At the RPBE-D3//r²SCAN+rVV10 level, H$_{2}$O adsorbed at the bare (110) facet of GaAs (coverage 0.74 per nm², intact) (remark: the same calculation in r2SCAN+rVV10 missed its lab check) shows an adsorption energy (negative if bound) of -0.71 eV.

At the G0W0 from r²SCAN + r²SCAN relaxation energies level, a Zn interstitial defect in Al$_{7}$N$_{8}$Sc in Cm (an ordered alloy) (remark: a lower state may be missing; not converged with the cell's size; a charge may not be stable; the host's gap may be too narrow; not checked against measurements) shows a transition level above valence band (0/-1) of 5.56 eV.

According to harmonic transition-state theory on optB88-vdW//rev-vdW-DF2, the reaction CH3CH(CH3)NC(CH3)NC(CH2)CH3* + O* → CH3CH(CH3)NC(CH3)NC(CH2)CH2* + OH* on Cu(111) (remark: the same calculation in rev-vdW-DF2 missed its lab check on barriers) has a log10 of the forward rate constant in s⁻¹ (200 °C, per site at unit coverages) of 9.1, a log10 of the forward rate constant in s⁻¹ (300 °C, per site at unit coverages) of 9.7, a log10 of the forward rate constant in s⁻¹ (400 °C, per site at unit coverages) of 10.0 and a log10 of the backward rate constant in s⁻¹ (300 °C, per site at unit coverages) of 7.9.

At the PBEsol on HSE06 geometries level, a N–H defect pair ($\mathrm{N_{C}}$–$\mathrm{H_{i}}$) in 4H-silicon carbide (4H polytype, charge +1, spin 1/2, on the quasi-cubic site of C, about Cs symmetry, nucleus: C with 4 Si at 1.87 to 1.90 Å, 2.32 Å from the atom with the most spin, mean of 2 alike) (remark: this charge is never the stable one) shows an isotropic ¹³C hyperfine coupling a of 14.7 MHz, an axial ¹³C hyperfine coupling b (A∥ = a + 2b) of 4.36 MHz and a net spin on the atom (in its Voronoi cell) of 0.041 electrons.

According to PBEsol on r²SCAN geometries, an Cu atom inserted into amorphous Al$_{3}$O$_{3}$N (Fermi level at mid-gap) (remark: not checked against measurements; a learned potential made the glass) has a most stable charge state of 1 e.

At the HSE06 level, Br_ad on free-standing ML 2H-MoS$_{2}$ (remark: such sites, shapes and spins missed their lab check) shows a net spin moment (charge +1) of 0.0 μB, a distance from the Br atom to its nearest neighbour, S (charge +1) of 2.17 Å, a height of the Br atom above the sheet's outer atomic plane (charge +1) of 2.07 Å, a Bader charge of the Br atom (charge +1) of 0.06 e, a net spin moment (charge 0) of 1 μB and a distance from the Br atom to its nearest neighbour, S (charge 0) of 2.64 Å.

At the r²SCAN level, wurtzite Al$_{0.75}$Sc$_{0.25}$N with substitutional Be (4.17% of cations) and substitutional O (4.17% of anions) (stress-free, one quasi-random Al34Sc12Be2N46O2 cell, lowest unconstrained path found for polarization reversal in 48 formula units) (remark: not checked against measurements) shows a switching barrier of 63.8 meV per formula unit.

At the PBEsol on r²SCAN geometries level, Li diffusing by the vacancy mechanism in molybdenum in Im$\bar{3}$m (on Mo's site, paired with a vacancy of Mo) (remark: not checked against measurements) shows a migration barrier (in all three dimensions) of 1.24 eV, a top of the highest hop in which the guest moves (above the lowest guest-vacancy pair) of 0.48 eV and a solute-vacancy binding energy (positive if they attract) of -0.03 eV.

According to HSE06 on r²SCAN geometries, an H atom (neighbours In at 1.89 Å (which has 5 O), In at 1.99 Å (4 O); nearest O at 2.38 and 2.48 Å) at interstitial H (charge -1; as H on metal; nearest metals In at 1.9 Å, In at 2.0 Å, In at 2.7 Å, Zn at 2.9 Å and In at 3.2 Å) in a-In–Ga–Zn–O with cation ratio In:Ga:Zn = 3:1:1 (remark: such values missed their lab check, which had only other elements; a learned potential made the glass; usually not the lowest form at this charge; includes a lasting rearrangement of the glass) has a quadrupole coupling C_Q of ²H of 0.035 MHz and a field-gradient asymmetry η of 0.78.

According to rev-vdW-DF2, SiHCl_ad → SiH_ad + Cl_ad on PtSi (011) (Si-terminated, axes b < a < c) has a Si-Cl distance in the transition state (breaking bond) of 2.44 Å, a magnitude of the transition state's imaginary frequency (rigid slab) of 119 cm-1, a net Bader charge on the adsorbate in the transition state of 0.11 e and a zero-point correction to the forward barrier of -0.03 eV.

According to HSE06, Ag substituting for Al in alpha-alumina in R$\bar{3}$c (in its lowest form at each charge) (remark: the supercell may bias an open shell's anisotropy; not checked against measurements) has a change in formation energy at a hydrostatic volume change of -1.5% (charge 0) of 223 meV, a change in formation energy at a hydrostatic volume change of +1.5% (charge 0) of -216 meV, a change in formation energy at -2% biaxial strain in the (001) plane (charge 0) of 485 meV, a change in formation energy at +2% biaxial strain in the (001) plane (charge 0) of -480 meV, a change in formation energy at -1% strain under uniaxial stress along [100] in the most favourable orientation (charge 0) of 85 meV and a change in formation energy at +1% strain under uniaxial stress along [100] in the most favourable orientation (charge 0) of -84 meV.

According to r²SCAN+rVV10, the coherent Rh/TiN(100) film-substrate system, with Rh strained to the bare substrate (remark: this method missed its lab check on wetting) has an energy per atom to add monolayer 1 from the unstrained bulk metal (negative if it wets) of 1.06 eV, an energy per atom to add monolayer 2 from the unstrained bulk metal of 0.21 eV, an energy per atom to add monolayer 3 from the unstrained bulk metal of 0.22 eV, a change in surface energy from the first monolayer, against the bulk metal of 1.91 J/m² and a binding energy per atom of the first monolayer against free atoms (positive if bound) of 4.72 eV.

According to r²SCAN ΔSCF on r²SCAN+rVV10 geometries, a Cl atom (bonded to Hf, and to 2 Co of the surface; one of 2 alike) of intact adsorbed HfCl4 on pristine cobalt (0001) substrate (coverage 1.19 per nm²) (remark: its lab check passed, but had no case like this) has a core-level Cl 2p3/2 binding energy (from the Fermi level, calibrated to one measured line) of 198.93 eV.

At the r²SCAN-D4//ωB97X-D3(BJ) level, the gas-phase dissociative ionization e⁻ + TeCl(NHMe) → Te(NHMe)⁺ + Cl + 2 e⁻ (remark: not checked against measurements; a ground state's spin is unsure) shows a thermochemical threshold energy at 0 K of 10.50 eV.

At the rev-vdW-DF2//r²SCAN+rVV10 level, the reaction C (adatom) + Ge (top layer) → C (top layer) + Ge (adatom) (incorporation of an adatom) on clean Ge(001)-(2×1) (2.56 nm² cell) (remark: not checked against measurements; includes a rearrangement of the surface) shows an incorporation energy (negative if favourable) of -0.87 eV.

At the transition-state theory on r²SCAN+rVV10 (no better than guessing on published processes) level, the initial uptake of MoCl5 after the inhibitor C6H6 (100 Pa; a full layer wherever it stays) on bare W(110) versus amorphous Si3N4 with 4.3 NH2 and 4.3 NH per nm² (precursor at 10 Pa) (remark: this method missed its lab check on sticking probabilities; first steps on ideal surfaces, not a film's selectivity; one patch of a glass that a learned potential made; the limits are for a further step that takes 1 s or no time; the slab has a lower form; this approach missed its lab check on selectivity; uptake on Si3N4 may be too high; uptake on W(110) is rough) shows a lower limit of log10 of the uptake rate on W(110) over that on Si3N4 (400 °C) of -2.4, a lower limit of log10 of the uptake rate on W(110) over that on Si3N4 (550 °C) of -4.7, a upper limit of log10 of the uptake rate on W(110) over that on Si3N4 (400 °C) of 0.0 and a upper limit of log10 of the uptake rate on W(110) over that on Si3N4 (550 °C) of 0.3.

At the r²SCAN on r²SCAN+rVV10 geometries level, the reaction B-C + HF → B-F + H-C of one molecule with one B-C bond in a-SiBCN containing 8 at.% H (Si$_{28}$B$_{24}$N$_{54}$C$_{8}$H$_{10}$ cell) (at one 1.61 Å bond picked as typical, with the attacked B bonded to 2 N and 1 C, and the leaving C to 1 B and 3 Si at angles of 102°, 110° and 132° to the bond) (remark: not checked against measurements; the glass is a bond-switching model; this glass's gap and easiest reactions may be those of defects) shows an energy of the molecule beside the bond before it reacts (relative to the free gas and the empty glass) of -0.58 eV.

According to r²SCAN + transition-state theory with r²SCAN vibrations, the aluminum adatom on the aluminum-terminated (101) face of Al$_{4}$Ca (I4/mmm) (ideal cut, lowest-energy termination) (remark: this method missed its lab check on pure metals' adatoms; this ideal face wouldn't be stable in equilibrium) has a log10 of the defect's own diffusion coefficient in cm²/s at 300 °C (along [010]) of -6.8.

According to r²SCAN, an O atom (bonded to 4 Zn; 2.86 Å from the defect) at interstitial H (charge -1; as H on metal; nearest metals Zn at 1.6 Å, Zn at 1.7 Å, Zn at 2.4 Å, Zn at 2.6 Å and Zn at 3.1 Å) in amorphous indium-zinc oxide (1:5 In:Zn) (remark: such values missed their lab check; a learned potential made the glass; usually not the lowest form at this charge) has a quadrupole coupling C_Q of ¹⁷O of -2.61 MHz and a field-gradient asymmetry η of 0.68.

According to ωB97M-V//ωB97X-D3(BJ), anion dissociation (MoO$_{2}$Br$_{2}$⁻ → MoOBr$_{2}$ + O⁻, gas phase) (remark: not checked against measurements; unsure, as CCSD(T) disagrees) has a dissociation energy at 0 K of 7.14 eV.

According to optB88-vdW//rev-vdW-DF2, the reaction AlI* + H* → Al* + HI* on Al-terminated Al3Ta(110) (remark: the same calculation in rev-vdW-DF2 missed its lab check; the surface itself rearranges; probably too high; only an estimate, as no saddle converged) has an activation barrier from the separately adsorbed reactants of 1.14 eV.

At the rev-vdW-DF2//r²SCAN+rVV10 level, tetrakis(tert-butoxo)hafnium adsorbed on a full inhibitor layer of (dimethylamino)trimethylsilane (bound by SiMe3(NMe2) → SiC5H14N* + ½ H2; 1.9 per nm²), less one molecule per cell, on bare Ru(0001) (1.57 nm² cell) (remark: not checked against measurements; the inhibitors move aside, over an unknown barrier) shows a molecular adsorption energy (negative if bound) of -0.97 eV.

At the r²SCAN with semicore states level, an In atom (bonded to 5 O at 2.06 to 2.20 Å) in a-In$_{2}$O$_{3}$ (defect-free, quenched sample 3) (remark: such values missed their lab check, which had only other elements; a learned potential made the glass; the sign means little, as η is near 1) shows a quadrupole coupling C_Q of ¹¹⁵In of 163 MHz.

According to PBEsol on r²SCAN geometries, an extra Cu atom in hydrogenated amorphous silicon, with 10% H (charge +1, Fermi level at mid-gap, mean over cells' lowest sites) (remark: not checked against measurements; a learned potential made the glass; the glass settled further in some cells) has a solution energy (against bulk Cu) of 0.10 eV and a solution energy (against a free Cu atom) of -3.97 eV.